formula	method	d_min(Sc-O), central atom to ligand [Å]	longest Sc–O coordination distance at the Sc center [Å]	q_IAO of the central Sc [e]	QTAIM charge on the central Sc [e]	intramolecular distance between the two central atoms [Å]
gaseous [Sc(OiPr)3]2	PBE0-D3(BJ)	1.870	2.081	1.37	2.10	3.175